Relaxed structures from a DFT study of an O vacancy near the interface of HfO2 on GaN(0001)

They can include metastable forms and reference structures, such as a clean host or a free molecule. Learned potentials proposed many of the starting structures, and made any amorphous part.

A periodic cell (Ga75H4Hf36N75O72), relaxed in r2SCAN:
262
Lattice="11.4785 0 0 -0.4415 11.47 0 0.3635 -0.1144 23.3649" pbc="T T T"
N 8.898 2.647 0.022
N 10.245 7.884 0.017
N 6.702 0.422 0.066
N 0.604 1.689 0.07
N 5.735 3.38 0.093
N 10.999 4.779 0.098
N 4.875 6.357 0.147
N 1.81 7.032 0.091
N 0.982 10.281 0.065
N 2.565 3.958 0.209
N 8.022 5.628 0.213
N 6.982 8.614 0.161
N 4.129 9.325 0.165
N 3.654 0.981 0.316
N 9.326 10.965 0.26
Ga 8.809 9.093 0.649
Ga 10.698 2.972 0.748
Ga 0.536 8.448 0.663
Ga 2.787 10.598 0.738
Ga 8.47 0.87 0.751
Ga 7.505 3.805 0.787
Ga 4.348 4.568 0.784
Ga 1.275 5.287 0.825
Ga 9.844 6.143 0.798
Ga 5.835 10.058 0.797
Ga 5.378 1.622 0.874
Ga 6.635 6.862 0.934
Ga 3.513 7.581 0.886
Ga -0.34 11.452 0.903
Ga 2.264 2.197 0.951
N 8.482 0.784 2.71
N 10.689 3.022 2.729
N 7.585 3.83 2.738
N 9.79 6.118 2.742
N 0.526 8.412 2.663
N 8.898 9.154 2.664
N 2.749 10.679 2.721
N 5.392 1.548 2.794
N 4.465 4.58 2.75
N 1.375 5.335 2.768
N 6.686 6.863 2.83
N 3.592 7.625 2.8
N 5.839 9.981 2.752
N -0.358 11.451 2.801
N 2.288 2.252 2.853
Ga 6.734 0.275 3.407
Ga 3.635 0.977 3.423
Ga 0.507 1.766 3.448
Ga 8.92 2.551 3.392
Ga 5.821 3.339 3.414
Ga 2.715 4.068 3.418
Ga 11.094 4.817 3.399
Ga 8.041 5.602 3.422
Ga 4.914 6.347 3.436
Ga 1.808 7.129 3.394
Ga 10.236 7.915 3.354
Ga 7.155 8.677 3.387
Ga 4.077 9.426 3.383
Ga 0.991 10.166 3.383
Ga 9.331 10.93 3.365
N 6.749 0.247 5.347
N 8.936 2.544 5.346
N 1.856 7.127 5.337
N 10.252 7.897 5.316
N 7.171 8.654 5.341
N 4.091 9.415 5.333
N 0.99 10.18 5.335
N 9.368 10.945 5.319
N 3.654 1 5.359
N 0.536 1.771 5.377
N 5.862 3.319 5.357
N 2.754 4.069 5.361
N 11.126 4.826 5.353
N 8.057 5.602 5.36
N 4.962 6.363 5.372
Ga 0.095 -0.021 5.987
Ga 8.511 0.755 6
Ga 5.43 1.523 5.981
Ga 2.315 2.274 5.982
Ga 10.696 3.046 6.023
Ga 7.632 3.828 6.022
Ga 4.529 4.579 6.001
Ga 1.421 5.343 5.987
Ga 9.817 6.119 6.012
Ga 6.738 6.874 6.023
Ga 3.629 7.637 5.984
Ga 0.532 8.396 5.984
Ga 8.933 9.169 5.995
Ga 5.855 9.93 5.989
Ga 2.765 10.68 5.978
N 11.594 -0.009 7.94
N 5.466 1.516 7.917
N 2.341 2.272 7.924
N 4.571 4.574 7.937
N 1.458 5.338 7.929
N 3.65 7.632 7.932
N 0.551 8.391 7.925
N 8.948 9.18 7.94
N 5.867 9.926 7.937
N 2.786 10.685 7.915
N 8.535 0.748 7.95
N 10.728 3.032 7.973
N 7.673 3.834 7.972
N 9.84 6.113 7.96
N 6.766 6.865 7.982
Ga 3.695 1.007 8.521
Ga 2.8 4.06 8.532
Ga 1.008 10.18 8.528
Ga 6.776 0.229 8.586
Ga 0.591 1.761 8.603
Ga 8.958 2.524 8.614
Ga 5.909 3.298 8.568
Ga 11.165 4.839 8.598
Ga 4.981 6.369 8.592
Ga 1.881 7.127 8.57
Ga 10.256 7.899 8.623
Ga 7.196 8.663 8.614
Ga 4.106 9.409 8.575
Ga 9.403 10.941 8.636
Ga 8.111 5.612 8.715
N 3.75 1.008 10.443
N 1.039 10.191 10.45
N 6.814 0.216 10.534
N 5.953 3.28 10.502
N 2.87 4.044 10.466
N 11.241 4.788 10.519
N 4.96 6.376 10.544
N 1.872 7.12 10.535
N 10.261 7.96 10.537
N 4.104 9.409 10.527
N 0.651 1.75 10.603
N 8.977 2.508 10.583
N 7.191 8.682 10.558
N 9.431 10.965 10.609
N 8.135 5.625 10.702
Ga 2.791 10.716 11.048
Ga 5.506 1.508 11.135
Ga 2.478 2.275 11.095
Ga 10.755 3.053 11.088
Ga 4.629 4.55 11.087
Ga 1.525 5.279 11.075
Ga 0.54 8.446 11.085
Ga 8.536 0.729 11.243
Ga 7.686 3.82 11.214
Ga 6.757 6.911 11.173
Ga 3.615 7.648 11.192
Ga 5.852 9.934 11.192
Ga -0.256 11.404 11.185
Ga 8.951 9.164 11.303
Ga 10.147 6.202 11.616
O 2.594 10.998 12.84
O 5.513 1.244 12.94
O 4.888 4.302 12.929
O 2.041 5.232 12.914
H 8.82 9.257 12.871
O 2.667 2.341 12.99
O 10.678 2.862 12.97
O 6.222 7.013 12.977
O 0.676 8.694 12.961
O 5.721 9.939 13.05
O 0.443 -0.061 13.057
O 7.614 3.55 13.115
O 3.288 7.846 13.058
O 8.439 0.729 13.212
Hf 0.757 1.768 13.813
O 8.453 5.836 13.819
Hf 1.17 6.912 13.793
Hf 6.518 5.229 14.046
Hf 4.05 0.772 14.088
Hf 9.005 2.528 14.173
Hf 4.93 7.997 14.216
Hf 3.362 4.36 14.25
Hf 1.325 10.113 14.329
Hf 6.877 10.93 14.433
O 4.63 6.024 14.684
O 11.164 6.038 14.847
O 2.049 0.747 15.1
O 10.663 1.485 15.144
O 1.499 3.262 15.066
O 6.588 9.006 15.062
O 3.292 10.312 15.055
O 4.152 2.514 15.407
O 2.218 5.808 15.351
O 1.358 8.209 15.447
O 5.767 0.338 15.527
Hf 9.232 6.076 15.527
O 9.687 3.995 15.6
O 6.23 4.145 15.777
O -0.126 10.226 15.789
O 7.941 2.026 15.918
O 7.167 6.579 15.896
O 8.423 10.646 15.88
Hf 0.575 4.674 16.131
O 9.578 7.98 16.327
O 4.173 8.267 16.291
Hf 10.512 0.129 16.604
Hf 5.985 2.218 16.691
Hf 7.629 8.623 16.74
Hf 2.528 2.037 16.796
Hf 4.283 10.326 16.821
Hf 2.768 7.01 16.945
Hf 11.389 8.616 17.14
O 2.259 4.092 17.243
O 4.358 5.666 17.3
O 6.21 9.953 17.318
O 0.484 6.417 17.409
Hf 9.007 3.258 17.451
Hf 6.334 5.417 17.489
O 3.523 0.35 17.579
O 0.835 1.413 17.602
O 11.138 3.909 17.741
O 8.986 5.425 17.667
O 1.896 8.773 17.897
O 7.093 3.463 17.98
O 9.778 1.467 18.077
O 4.169 2.652 18.199
O 10.626 10.262 18.168
O 6.066 0.826 18.312
O 6.991 7.242 18.269
O 8.2 9.502 18.727
Hf 3.461 4.534 18.87
Hf 10.672 5.663 18.928
O 4.381 9.916 18.906
O 2.766 6.573 19.06
O 10.43 7.702 19.062
Hf 11.452 2.369 19.221
Hf 6.413 10.498 19.254
O 5.477 4.892 19.406
Hf 4.327 0.926 19.545
O 1.755 3.376 19.607
O 9.803 3.722 19.622
Hf 2.834 8.9 19.652
Hf 9.643 10.523 19.911
Hf 7.965 7.545 19.994
O 11.42 0.651 20.328
O 2.405 10.767 20.267
O 8.339 0.207 20.412
O 6.457 8.885 20.551
O 5.408 2.438 20.746
O 0.481 5.873 20.69
O 5.72 0.003 20.786
O 9.435 6.079 20.781
O 1.399 8.219 20.931
O 3.386 4.695 21.048
O 3.934 7.757 21.033
O 9.07 8.842 21.067
O 11.164 9.878 21.133
O 2.794 1.537 21.151
O 7.759 3.447 21.249
Hf 5.957 4.346 21.241
O 6.778 6.373 21.223
Hf 10.879 7.816 21.206
O 11.414 3.006 21.318
Hf 2.358 6.476 21.328
Hf 7.038 1.337 21.503
Hf 1.011 11.343 21.537
Hf 9.747 4.042 21.645
Hf 1.921 3.206 21.665
Hf 5.64 7.951 22.087
H 8.188 5.797 22.61
H 9.761 10.86 22.61
H 3.998 0.991 22.668

A periodic cell (Ga75H4Hf36N75O72, charge -1, net moment 1 μB), relaxed in r2SCAN:
262
Lattice="11.4785 0 0 -0.4415 11.47 0 0.3635 -0.1144 23.3649" pbc="T T T"
N 8.888 2.643 0.035
N 10.241 7.888 0.006
N 6.696 0.421 0.07
N 0.602 1.699 0.074
N 5.729 3.371 0.109
N 10.992 4.779 0.113
N 1.813 7.042 0.086
N 0.974 10.298 0.059
N 8.017 5.626 0.212
N 4.879 6.359 0.176
N 6.986 8.614 0.171
N 4.123 9.326 0.17
N 3.646 0.979 0.305
N 2.587 3.951 0.253
N 9.324 10.968 0.26
Ga 0.546 8.45 0.631
Ga 8.808 9.094 0.643
Ga 8.461 0.869 0.75
Ga 10.685 2.977 0.743
Ga 2.779 10.596 0.724
Ga 7.496 3.802 0.784
Ga 4.359 4.568 0.798
Ga 1.283 5.306 0.789
Ga 9.842 6.147 0.788
Ga 5.833 10.056 0.787
Ga 5.373 1.618 0.873
Ga 6.633 6.868 0.937
Ga 3.498 7.577 0.882
Ga -0.342 11.456 0.898
Ga 2.265 2.193 0.958
N 8.48 0.782 2.714
N 10.687 3.021 2.733
N 7.584 3.831 2.742
N 9.787 6.121 2.74
N 0.524 8.414 2.654
N 8.898 9.156 2.666
N 2.747 10.681 2.718
N 5.388 1.545 2.799
N 4.468 4.58 2.768
N 1.375 5.337 2.76
N 6.688 6.864 2.837
N 3.591 7.626 2.804
N 5.837 9.98 2.753
N -0.36 11.452 2.801
N 2.286 2.247 2.863
Ga 10.239 7.916 3.345
Ga 6.731 0.272 3.404
Ga 3.633 0.974 3.424
Ga 0.503 1.766 3.446
Ga 8.918 2.552 3.388
Ga 5.821 3.337 3.415
Ga 2.71 4.071 3.409
Ga 11.098 4.82 3.385
Ga 8.042 5.602 3.42
Ga 4.914 6.35 3.435
Ga 1.805 7.128 3.384
Ga 7.155 8.678 3.382
Ga 4.074 9.426 3.376
Ga 0.989 10.164 3.373
Ga 9.331 10.93 3.362
N 6.748 0.246 5.349
N 8.935 2.542 5.348
N 11.127 4.825 5.348
N 1.855 7.127 5.335
N 10.253 7.897 5.315
N 7.172 8.654 5.343
N 4.091 9.415 5.332
N 0.99 10.179 5.333
N 9.369 10.944 5.321
N 3.654 0.998 5.364
N 0.535 1.769 5.379
N 5.862 3.316 5.362
N 2.753 4.068 5.36
N 8.058 5.601 5.363
N 4.963 6.363 5.377
Ga 0.096 -0.023 5.984
Ga 8.512 0.753 5.997
Ga 5.43 1.521 5.98
Ga 2.315 2.275 5.979
Ga 10.696 3.047 6.018
Ga 7.632 3.827 6.02
Ga 4.527 4.578 5.997
Ga 1.42 5.342 5.981
Ga 9.819 6.118 6.007
Ga 6.739 6.873 6.02
Ga 3.628 7.637 5.981
Ga 0.533 8.395 5.98
Ga 8.934 9.168 5.992
Ga 5.854 9.928 5.987
Ga 2.764 10.678 5.976
N 11.596 -0.012 7.939
N 8.536 0.745 7.95
N 5.467 1.514 7.919
N 2.343 2.27 7.924
N 4.571 4.572 7.937
N 1.459 5.338 7.928
N 3.651 7.631 7.932
N 0.554 8.389 7.924
N 8.949 9.178 7.94
N 5.868 9.924 7.937
N 2.786 10.682 7.917
N 10.729 3.031 7.97
N 7.674 3.832 7.972
N 9.842 6.111 7.959
N 6.767 6.864 7.983
Ga 3.696 1.004 8.522
Ga 2.8 4.059 8.532
Ga 1.009 10.177 8.53
Ga 6.777 0.227 8.586
Ga 0.592 1.759 8.599
Ga 8.96 2.522 8.611
Ga 5.909 3.296 8.567
Ga 11.168 4.837 8.597
Ga 4.982 6.367 8.591
Ga 1.883 7.125 8.572
Ga 10.26 7.897 8.622
Ga 7.198 8.662 8.613
Ga 4.107 9.407 8.576
Ga 9.405 10.939 8.635
Ga 8.112 5.611 8.713
N 3.752 1.005 10.444
N 6.816 0.214 10.533
N 5.955 3.277 10.5
N 2.871 4.042 10.467
N 11.245 4.784 10.519
N 4.962 6.373 10.544
N 1.877 7.118 10.537
N 10.267 7.957 10.535
N 4.107 9.406 10.529
N 1.042 10.187 10.452
N 0.654 1.746 10.596
N 8.98 2.504 10.579
N 7.193 8.681 10.557
N 9.434 10.962 10.608
N 8.135 5.622 10.698
Ga 5.508 1.505 11.138
Ga 2.479 2.272 11.096
Ga 10.759 3.047 11.085
Ga 4.63 4.547 11.088
Ga 1.528 5.279 11.084
Ga 0.544 8.442 11.092
Ga 2.794 10.713 11.055
Ga 8.539 0.724 11.244
Ga 7.69 3.815 11.209
Ga 6.759 6.909 11.173
Ga 3.62 7.646 11.2
Ga 5.854 9.933 11.197
Ga -0.253 11.402 11.187
Ga 8.956 9.16 11.302
Ga 10.149 6.198 11.619
O 2.603 10.989 12.847
O 5.515 1.241 12.942
O 4.891 4.294 12.927
O 2.05 5.236 12.92
H 8.834 9.245 12.868
O 2.667 2.335 12.987
O 10.684 2.849 12.963
O 6.227 7.01 12.974
O 0.684 8.69 12.967
O 0.45 -0.06 13.056
O 7.619 3.54 13.105
O 3.302 7.846 13.065
O 5.721 9.944 13.051
O 8.445 0.717 13.204
Hf 0.763 1.769 13.822
O 8.463 5.825 13.806
Hf 1.18 6.914 13.811
Hf 6.527 5.222 14.041
Hf 4.055 0.764 14.098
Hf 9.009 2.522 14.169
Hf 4.942 7.989 14.232
Hf 3.372 4.358 14.259
Hf 1.328 10.112 14.344
Hf 6.872 10.938 14.441
O 4.641 6.011 14.682
O 11.175 6.025 14.846
O 2.055 0.749 15.106
O 1.508 3.271 15.06
O 6.598 9.013 15.055
O 3.284 10.314 15.074
O 10.674 1.484 15.151
O 4.165 2.518 15.401
O 2.233 5.816 15.363
O 5.757 0.328 15.525
Hf 9.235 6.072 15.52
O 1.356 8.214 15.458
O 9.688 3.982 15.578
O 6.264 4.142 15.768
O -0.119 10.234 15.798
O 7.945 1.988 15.893
O 7.169 6.601 15.866
O 8.426 10.645 15.882
Hf 0.593 4.676 16.145
O 9.589 7.977 16.312
O 4.164 8.26 16.285
Hf 10.501 0.126 16.611
Hf 5.993 2.193 16.699
Hf 7.638 8.63 16.742
Hf 2.545 2.031 16.805
Hf 4.269 10.318 16.855
Hf 2.78 6.998 16.975
O 2.279 4.088 17.247
Hf 11.392 8.617 17.156
O 4.391 5.686 17.308
O 6.2 9.94 17.314
Hf 9.018 3.238 17.436
O 0.471 6.423 17.408
Hf 6.398 5.409 17.474
O 3.501 0.334 17.605
O 8.919 5.399 17.619
O 0.872 1.464 17.655
O 11.123 3.927 17.734
O 1.893 8.734 17.947
O 7.108 3.408 17.961
O 9.8 1.466 18.076
O 4.168 2.637 18.196
O 10.63 10.276 18.165
O 6.044 0.796 18.286
O 7.02 7.251 18.26
O 8.191 9.533 18.723
Hf 3.521 4.522 18.868
Hf 10.636 5.689 18.922
O 4.372 9.854 18.914
O 10.371 7.726 19.032
O 2.747 6.512 19.087
Hf 11.481 2.439 19.254
O 5.576 4.881 19.34
Hf 6.395 10.5 19.257
Hf 4.295 0.929 19.593
O 9.777 3.736 19.601
O 1.726 3.569 19.671
Hf 2.828 8.859 19.728
Hf 9.64 10.557 19.907
Hf 7.947 7.573 20.01
O 11.41 0.689 20.322
O 2.439 10.741 20.332
O 8.327 0.226 20.405
O 0.353 5.934 20.611
O 6.445 8.899 20.57
O 5.421 2.426 20.722
O 5.712 0.003 20.785
O 9.359 6.095 20.761
O 3.654 4.646 21.039
O 3.933 7.691 21.045
O 1.391 8.17 20.992
O 2.77 1.592 21.05
O 9.069 8.883 21.064
O 11.192 9.904 21.09
Hf 5.861 4.381 21.214
O 6.739 6.377 21.221
Hf 10.871 7.837 21.191
O 11.377 3.032 21.328
O 7.738 3.436 21.264
Hf 2.297 6.329 21.279
Hf 1.452 -0.066 21.524
Hf 7.037 1.365 21.499
Hf 9.691 4.055 21.622
Hf 1.889 3.31 21.744
Hf 5.604 7.935 22.082
H 8.164 5.796 22.612
H 9.758 10.861 22.61
H 3.994 1.001 22.658

A periodic cell (Ga75H4Hf36N75O72, charge +2), relaxed in r2SCAN:
262
Lattice="11.4785 0 0 -0.4415 11.47 0 0.3635 -0.1144 23.3649" pbc="T T T"
N 6.698 0.457 0.083
N 0.583 1.716 0.105
N 8.894 2.673 0.086
N 5.696 3.458 0.127
N 4.843 6.447 0.117
N 10.248 7.903 0.062
N 7.014 8.66 0.119
N 4.151 9.382 0.115
N 0.972 10.324 0.103
N 2.543 4.06 0.205
N 10.996 4.789 0.195
N 3.63 1.046 0.288
N 7.995 5.66 0.28
N 1.849 7.107 0.279
N 9.321 10.999 0.294
Ga 0.522 8.503 0.725
Ga 8.834 9.124 0.696
Ga 2.793 10.648 0.722
Ga 8.465 0.904 0.79
Ga 10.686 3.002 0.812
Ga 7.487 3.837 0.819
Ga 4.335 4.654 0.808
Ga 9.825 6.152 0.832
Ga 5.83 10.094 0.792
Ga 5.36 1.681 0.859
Ga 2.243 2.261 0.943
Ga 1.236 5.333 0.913
Ga 6.623 6.904 0.931
Ga 3.587 7.7 0.947
Ga 0.096 0.022 0.952
N 8.465 0.811 2.743
N 0.504 8.451 2.717
N 8.883 9.185 2.694
N 2.739 10.716 2.72
N 0.069 0.013 2.846
N 5.37 1.582 2.785
N 10.67 3.049 2.787
N 7.562 3.858 2.771
N 4.438 4.632 2.772
N 1.354 5.37 2.84
N 9.77 6.149 2.787
N 6.661 6.904 2.832
N 5.827 10.011 2.751
N 2.271 2.3 2.854
N 3.591 7.681 2.854
Ga 6.709 0.308 3.409
Ga 3.615 1.016 3.417
Ga 8.898 2.579 3.419
Ga 5.791 3.371 3.417
Ga 11.067 4.846 3.439
Ga 8.015 5.635 3.435
Ga 1.798 7.17 3.421
Ga 10.218 7.941 3.386
Ga 7.135 8.712 3.399
Ga 4.067 9.479 3.413
Ga 0.982 10.201 3.407
Ga 9.313 10.961 3.394
Ga 0.495 1.802 3.475
Ga 2.696 4.104 3.451
Ga 4.899 6.389 3.463
N 6.717 0.272 5.356
N 3.623 1.023 5.363
N 0.509 1.799 5.409
N 8.913 2.564 5.378
N 5.822 3.337 5.363
N 2.724 4.093 5.399
N 11.095 4.85 5.397
N 8.021 5.626 5.384
N 4.931 6.386 5.399
N 1.829 7.151 5.376
N 10.223 7.92 5.353
N 7.144 8.682 5.356
N 4.067 9.446 5.363
N 0.968 10.203 5.364
N 9.34 10.965 5.35
Ga 11.547 0.003 5.996
Ga 8.477 0.775 6.009
Ga 5.396 1.542 5.984
Ga 2.29 2.291 5.995
Ga 10.669 3.073 6.05
Ga 7.591 3.838 6.009
Ga 4.502 4.598 6.013
Ga 1.386 5.366 6.013
Ga 9.785 6.141 6.021
Ga 6.701 6.905 6.019
Ga 3.6 7.664 6
Ga 0.503 8.42 6.003
Ga 8.904 9.189 6.011
Ga 5.831 9.958 6
Ga 2.739 10.709 5.992
N 5.426 1.52 7.929
N 2.306 2.274 7.941
N 2.749 10.697 7.937
N 11.559 0.008 7.954
N 8.496 0.762 7.965
N 10.697 3.066 8.024
N 7.619 3.824 7.962
N 4.536 4.579 7.96
N 1.404 5.347 7.981
N 9.791 6.127 7.989
N 6.709 6.891 7.981
N 3.608 7.643 7.96
N 0.505 8.399 7.96
N 8.911 9.186 7.968
N 5.838 9.938 7.952
Ga 3.662 1.015 8.535
Ga 2.762 4.059 8.522
Ga 0.969 10.195 8.528
Ga 6.736 0.239 8.596
Ga 0.555 1.772 8.609
Ga 8.918 2.536 8.612
Ga 5.866 3.289 8.578
Ga 11.111 4.867 8.635
Ga 8.025 5.606 8.616
Ga 4.938 6.374 8.591
Ga 1.842 7.14 8.584
Ga 10.212 7.914 8.629
Ga 7.156 8.677 8.63
Ga 4.078 9.425 8.574
Ga 9.366 10.956 8.626
N 6.774 0.213 10.549
N 3.71 1.005 10.466
N 5.907 3.261 10.532
N 2.812 4.031 10.456
N 4.074 9.415 10.531
N 0.98 10.182 10.457
N 0.6 1.773 10.618
N 8.939 2.52 10.588
N 8.012 5.588 10.582
N 4.917 6.36 10.563
N 1.828 7.115 10.572
N 10.203 7.917 10.592
N 7.151 8.672 10.586
N 9.395 10.954 10.588
N 11.124 4.878 10.654
Ga 2.742 10.707 11.033
Ga 2.433 2.267 11.097
Ga 10.705 3.058 11.124
Ga 4.569 4.531 11.081
Ga 1.497 5.268 11.067
Ga 0.496 8.444 11.086
Ga 8.51 0.725 11.214
Ga 5.463 1.483 11.183
Ga 7.635 3.797 11.204
Ga 6.7 6.899 11.16
Ga 3.595 7.657 11.156
Ga 5.816 9.942 11.222
Ga 11.168 11.411 11.172
Ga 9.738 6.164 11.275
Ga 8.898 9.19 11.339
O 2.522 10.947 12.825
O 4.82 4.18 12.923
O 2.063 5.173 12.881
H 8.811 9.342 12.893
O 5.502 1.18 12.992
O 2.614 2.335 12.998
O 10.662 2.871 12.992
O 6.402 6.863 13.01
O 3.39 7.826 13.047
O 0.624 8.544 12.966
O -0.077 11.373 13.045
O 8.467 0.759 13.139
O 9.275 6.382 13.059
O 5.705 9.903 13.093
O 7.763 3.783 13.158
Hf 0.714 1.725 13.81
Hf 1.563 6.959 13.801
Hf 4.002 0.644 14.113
Hf 6.336 5.071 14.094
Hf 9.003 2.482 14.213
Hf 3.292 4.161 14.23
Hf 5.133 8.03 14.166
Hf 1.24 10.089 14.309
Hf 6.914 11.05 14.482
O 11.413 5.942 14.621
O 4.671 6.056 14.67
Hf 9.432 6.227 14.939
O 6.83 8.944 15.001
O 1.958 0.704 15.094
O 1.467 3.213 15.082
O 3.132 10.276 15.09
O 10.622 1.496 15.167
O 2.356 5.687 15.316
O 4.061 2.353 15.393
O 1.485 8.196 15.4
O 5.611 0.149 15.532
O 7.628 1.66 15.452
O 7.496 6.028 15.581
O 9.678 4.183 15.694
O 5.891 4.012 15.769
O -0.119 10.159 15.811
O 8.502 10.711 15.833
Hf 0.557 4.668 16.086
O 4.303 8.241 16.11
O 9.722 7.824 16.277
Hf 5.963 2.045 16.591
Hf 10.578 0.145 16.681
Hf 7.806 8.813 16.737
Hf 2.519 1.984 16.825
Hf 2.958 6.939 16.833
Hf 4.169 10.209 16.847
O 0.809 6.46 17.136
Hf 0.076 8.533 17.13
O 2.285 4.075 17.248
O 6.144 9.884 17.254
Hf 6.499 5.319 17.406
O 4.476 5.744 17.422
O 3.454 0.288 17.609
O 0.813 1.424 17.641
O 7.179 3.276 17.661
Hf 9.115 3.571 17.805
O 2.17 8.75 17.81
O 9.814 1.594 17.942
O 11.158 4.219 17.915
O 7.072 7.317 17.975
O 10.786 10.152 18.208
O 6.035 0.782 18.298
O 4.065 2.558 18.27
O 8.293 9.882 18.448
O 8.407 5.355 18.482
Hf 3.641 4.471 18.858
O 4.371 9.908 18.948
O 2.577 6.371 19.014
Hf 0.655 5.67 19.061
O 11.232 7.476 19.125
Hf 6.433 10.422 19.205
Hf 11.436 2.32 19.294
O 5.667 4.698 19.309
Hf 4.323 0.83 19.56
O 1.639 3.722 19.618
O 9.689 3.303 19.74
Hf 2.812 8.916 19.714
Hf 8.032 6.962 19.822
Hf 9.671 10.405 19.887
O 11.37 0.59 20.325
O 6.645 8.698 20.345
O 2.399 10.755 20.368
O 8.388 0.075 20.47
O 9.216 8.458 20.515
O 5.373 2.305 20.788
O 5.327 11.354 20.779
O 4.085 7.766 20.889
O 2.614 1.638 21.016
O 3.625 4.684 21.029
O 9.639 5.927 20.992
O 0.894 5.752 21.138
O 1.56 8.147 21.112
O 6.786 6.235 21.224
O 11.119 9.803 21.248
O 11.45 3.011 21.335
O 7.715 3.332 21.303
Hf 5.907 4.209 21.259
Hf 10.97 7.689 21.253
Hf 7.08 1.221 21.488
Hf 1.396 -0.1 21.59
Hf 9.711 3.956 21.648
Hf 1.907 3.366 21.674
Hf 2.677 6.533 21.672
Hf 5.81 7.995 21.985
H 3.992 1.06 22.64
H 9.757 10.915 22.645
H 8.234 5.781 22.656
